First-principles data

At the DFT-HSE06 level, interstitial Ag (Ag$_{\mathrm{i}}$) in ordered Hf$_{0.5}$Zr$_{0.5}$O$_{2}$ [P-1, No. 2] (an ordered alloy) (remark: this charge state isn't settled) shows an Ag–O nearest-neighbour bond length for charge -2 of 2.15 Å.
According to DFT-r2SCAN, an Ag-for-Sc substitution (Ag$_{\mathrm{Sc}}$) in cubic scandium oxide (on the 8a site with 6 O neighbours at a mean 2.12 Å) has an Ag–O nearest-neighbour bond length for charge +2 of 2.02 Å and a distance of the Ag atom from the lattice site, charge +2 of 0.02 Å.
At the DFT-r2SCAN level, an Ag-for-Ta substitution (Ag$_{\mathrm{Ta}}$) in ferroelectric lithium tantalate [R3c, No. 161] shows an Ag–O nearest-neighbour bond length for charge -2 of 2.10 Å, a distance of the Ag atom from the lattice site, charge -2 of 0.04 Å, an Ag–O nearest-neighbour bond length for charge -3 of 2.10 Å, a distance of the Ag atom from the lattice site, charge -3 of 0.01 Å, an Ag–O nearest-neighbour bond length for charge -4 of 2.19 Å and a distance of the Ag atom from the lattice site, charge -4 of 0.19 Å.
According to DFT-r2SCAN, an Ag-for-Ge substitution (Ag$_{\mathrm{Ge}}$) in tetragonal germanium dioxide (remark: this charge state isn't settled) has an Ag–O nearest-neighbour bond length for charge +1 of 1.96 Å, a distance of the Ag atom from the lattice site, charge +1 of 0.00 Å, an Ag–O nearest-neighbour bond length for charge 0 of 1.96 Å, a distance of the Ag atom from the lattice site, charge 0 of 0.00 Å, an Ag–O nearest-neighbour bond length for charge -1 of 2.03 Å and a distance of the Ag atom from the lattice site, charge -1 of 0.00 Å.
At the DFT-HSE06 level, interstitial Ag in ceria (CeO2) [Fm-3m] (remark: this charge state isn't settled) shows an Ag–O nearest-neighbour bond length for charge +3 of 2.02 Å, an Ag–O nearest-neighbour bond length for charge +2 of 2.16 Å, an Ag–O nearest-neighbour bond length for charge +1 of 2.41 Å, an Ag–O nearest-neighbour bond length for charge 0 of 2.41 Å and an Ag–O nearest-neighbour bond length for charge -1 of 2.43 Å.